DFT results

We ran optB88-vdW on trifluoroarsine (AsF3) (Fm-3m) and found that its calculated band gap is 2.38 eV.